{"formula": "K2Sb4S7", "sg": "#15", "case": "neutral sulfur vacancy (VS) (site 1 of 4), 26-atom cell, chemical potentials of the pure elements", "xc": "rev-vdW-DF2", "defect formation energy [eV]": 1.6}